{"formula": "Ti(cyclo[CCHCHCHCH]) adsorbed on Al-terminated γ-TiAl(110)", "xc": "optB88-vdW//rev-vdW-DF2", "remark": "the same calculation in rev-vdW-DF2 missed its lab check", "formation energy referenced to solid Ti and gas-phase CH₄ and H₂ [eV]": 4.58}
{"formula": "Zn(C₂H₅)/Ru(0001)", "xc": "RPBE//rev-vdW-DF2", "remark": "the same calculation in rev-vdW-DF2 missed its lab check", "formation energy referenced to solid Zn and gas-phase CH₄ and H₂ [eV]": 1.02}
{"formula": "CCHCH₂CHCCCH₂CO/Ir(111)", "xc": "optB88-vdW//rev-vdW-DF2", "remark": "the same calculation in rev-vdW-DF2 missed its lab check", "ΔEf (vs. CH₄(g), H₂O(g), H₂(g)) [eV]": 7.29}
{"formula": "Ti(CH3)2Cp adsorbed on Si-terminated C49-TiSi2(021) (axes a < c < b)", "xc": "r²SCAN+rVV10//rev-vdW-DF2", "remark": "the same calculation in rev-vdW-DF2 missed its lab check", "formation energy referenced to solid Ti and gas-phase CH₄ and H₂ [eV]": 5.34}
{"formula": "missing O atom near the interface of SiO₂ with 4H-SiC(112̄0)", "case": "4.4 Å into the amorphous SiO2 from interface 1, at a site bonded to 2 Si, Fermi level at the VBM of 4H-SiC, against O2 molecules", "xc": "DFT-HSE06", "remark": "one site in one model; not checked against measurements", "E^f (q = 0) [eV]": 4.58}
{"formula": "Mo((CH3)3CN)2(N(CH3)2) adsorbed on Mo(111)", "xc": "r²SCAN+rVV10//rev-vdW-DF2", "remark": "the same calculation in rev-vdW-DF2 missed its lab check", "E_f (vs. Mo(s), CH₄(g), NH₃(g), H₂(g)) [eV]": 4.05}
{"formula": "star-C4 adsorbed on Si-terminated TaSi2(10-12)", "case": "star-C4: three bare carbon atoms around a fourth", "xc": "r²SCAN+rVV10//rev-vdW-DF2", "remark": "the same calculation in rev-vdW-DF2 missed its lab check", "formation energy with CH₄(g) and H₂(g) as reference states [eV]": 6.55}
{"formula": "substitutional N at the O site in a-InGaZnO with In:Ga:Zn = 1:2:1", "case": "at an O site originally bonded to Ga at 1.85 Å, Ga at 1.86 Å, In at 2.22 Å, Fermi level at the conduction band minimum, against ½N2 and ½O2", "xc": "HSE06 (relaxed in HSE06)", "remark": "a learned potential made the glass; not checked against measurements, and a related check on crystals missed; one site in one model; includes a lasting rearrangement of the glass", "defect formation energy E^f[X^q] for q = +1 [eV]": 5.67, "defect formation energy E^f[X^q] for q = -1 [eV]": 3.69}
{"formula": "CF₃CCHC(CF₂)O/θ-CuAl₂(001) (Al-terminated)", "xc": "r²SCAN+rVV10//rev-vdW-DF2", "remark": "the same calculation in rev-vdW-DF2 missed its lab check", "formation energy relative to H₂O(g), CH₄(g), HF(g) and H₂(g) [eV]": 7.62}
{"formula": "atomic H adsorbed on Ni/Si-terminated NiSi(111)", "xc": "r²SCAN+rVV10//rev-vdW-DF2", "remark": "the same calculation in rev-vdW-DF2 missed its lab check", "formation energy relative to H₂(g) [eV]": -0.74}
{"formula": "Pt(CH2)(CH3)(CO)2 adsorbed on Si-terminated PtSi(011) (axes b < a < c)", "xc": "RPBE//rev-vdW-DF2", "remark": "the same calculation in rev-vdW-DF2 missed its lab check", "E_f (vs. Pt(s), CH₄(g), H₂O(g), H₂(g)) [eV]": 5.74}
{"formula": "NH adsorbed on the N-terminated (101̄1) surface of ε-TaN", "xc": "r²SCAN+rVV10//rev-vdW-DF2", "remark": "the same calculation in rev-vdW-DF2 missed its lab check", "formation energy with NH₃(g) and H₂(g) as reference states [eV]": -1.71}
{"formula": "interstitial F in a non-crystalline In-Ga-Zn mixed oxide (In:Ga:Zn = 3:1:2 by moles of metal)", "case": "at a site where it rests at charge -1 as a fluoride ion, with F bonded to Ga at 1.83 Å, In at 2.24 Å, Fermi level at the conduction band minimum, against ½F2", "xc": "DFT-r2SCAN", "remark": "a learned potential made the glass; not checked against measurements; one site in one model", "defect formation energy E^f[X^q] for q = -1 [eV]": -2.97}
{"formula": "cyclo[CH₂CH₂CH₂CH₂CH](ads) on NiAl(110), Al/Ni-terminated", "xc": "optB88-vdW//rev-vdW-DF2", "remark": "the same calculation in rev-vdW-DF2 missed its lab check", "formation energy with CH₄(g) and H₂(g) as reference states [eV]": 3.96}
{"formula": "COOH on Al-terminated Al₃Ti(110)", "xc": "RPBE//rev-vdW-DF2", "remark": "the same calculation in rev-vdW-DF2 missed its lab check", "ΔEf (vs. H₂O(g), CH₄(g), H₂(g)) [eV]": 2.04}
{"formula": "Sc(cyclo[CCHCHCHCH])Cp2 adsorbed on Sc/Si-terminated ScSi(010) (axes c < a < b)", "xc": "rev-vdW-DF2", "remark": "this method missed its lab check", "formation energy referenced to solid Sc and gas-phase CH₄ and H₂ [eV]": 12.31}
{"formula": "F on O's site in amorphous InGaZnO4 of low density (4.75 g/cm³)", "case": "at an O site originally bonded to Ga at 1.82 Å, In at 2.07 Å, In at 2.17 Å, Fermi level at the conduction band minimum, against ½F2 and ½O2", "xc": "HISS", "remark": "a learned potential made the glass; not checked against measurements; one site in one model", "defect formation energy E^f[X^q] for q = +1 [eV]": -0.18, "defect formation energy E^f[X^q] for q = -1 [eV]": -0.73}
{"formula": "RhCl(PF₃) on Si-terminated RhSi(011) in the MnP structure, indexed with b < a < c", "xc": "RPBE//rev-vdW-DF2", "remark": "the same calculation in rev-vdW-DF2 missed its lab check", "E_form (ref. Rh(s), HCl(g), HF(g), PH₃(g), H₂(g)) [eV]": -2.55}
{"formula": "Si-terminated hexagonal MoSi₂(101̄1) with adsorbed SiCl₂F", "xc": "optB88-vdW//rev-vdW-DF2", "remark": "the same calculation in rev-vdW-DF2 missed its lab check", "formation energy relative to HF(g), SiH₄(g), HCl(g) and H₂(g) [eV]": -3.68}
{"formula": "H interstitial near the interface between HfO₂/SiO₂ and Si₀.₅Ge₀.₅(001) strained to Si", "case": "0.3 Å into the Si0.5Ge0.5 from interface 1, the upper (001) face of Si0.5Ge0.5 against SiO2, bonded to 1 Ge + 1 Si at charge +1, bonded to 1 Si at charge -1, Fermi level at the VBM of Si0.5Ge0.5, against H2 molecules", "xc": "DFT-HSE06", "remark": "one site in one model; not checked against measurements", "E^f (q = +1) [eV]": 0.92, "E^f (q = -1) [eV]": 1.56}
{"formula": "N dopant at the O site of amorphous Ga-Zn-O with cation ratio Ga:Zn = 5:1", "case": "at an O site originally bonded to Ga at 1.83 Å, Ga at 1.86 Å, Ga at 1.93 Å, Fermi level at the conduction band minimum, against ½N2 and ½O2", "xc": "DD-PBE0", "remark": "a learned potential made the glass; not checked against measurements, and a related check on crystals missed; one site in one model; includes a lasting rearrangement of the glass", "defect formation energy E^f[X^q] for q = -1 [eV]": 2.50}
{"formula": "CH₃CH(CH₂)NCHCNC adsorbed on δ-Ni₂Si(100) (b < a < c setting) with Ni termination", "xc": "rev-vdW-DF2", "remark": "this method missed its lab check", "ΔEf (vs. CH₄(g), NH₃(g), H₂(g)) [eV]": 7.76}
{"formula": "CNH adsorbed on Al-terminated RuAl(100)", "xc": "optB88-vdW//rev-vdW-DF2", "remark": "the same calculation in rev-vdW-DF2 missed its lab check", "ΔEf (vs. CH₄(g), NH₃(g), H₂(g)) [eV]": 1.92}
{"formula": "peroxo species hosting self-trapped holes (charge state +2) in amorphous In-Ga-Zn-O (cation composition 3:2:1)", "case": "on atoms within a few Å of an O site at the top of the valence band, originally bonded to Ga at 1.96 Å, Zn at 1.97 Å, Zn at 2.04 Å, In at 2.32 Å, Fermi level at the conduction band minimum, against the perfect film", "xc": "DFT-HSE06", "remark": "a learned potential made the glass; not checked against measurements, and a related check on crystals missed; one site in one model", "defect formation energy E^f[X^q] for q = +2 [eV]": 2.79}